DFT results

transition-state theory on rev-vdW-DF2//r²SCAN+rVV10 (no better than guessing on published processes) gives the initial uptake of Mo(C6H6)2 with no inhibitor on clean Pt(111) compared with amorphous SiO2 with an OH density of 4.1 nm⁻² (10 Pa precursor partial pressure) (remark: this method missed its lab check on sticking probabilities; first steps on ideal surfaces, not a film's selectivity; one patch of a glass that a learned potential made; the limits are for a further step that takes 1 s or no time; the slab has a lower form; this approach missed its lab check on selectivity; uptake on Pt(111) may be too high; uptake on SiO2 may be too low) a lower bound on log10 of the ratio of uptake rates, Pt(111) to SiO2, at 150 °C of 4.5, a lower bound on log10 of the ratio of uptake rates, Pt(111) to SiO2, at 250 °C of 4.5, a lower bound on log10 of the ratio of uptake rates, Pt(111) to SiO2, at 350 °C of 4.4, an upper limit of log10(R_Pt(111)/R_SiO2) for uptake at 150 °C of 7.9, an upper limit of log10(R_Pt(111)/R_SiO2) for uptake at 250 °C of 9.8 and an upper limit of log10(R_Pt(111)/R_SiO2) for uptake at 350 °C of 11.1.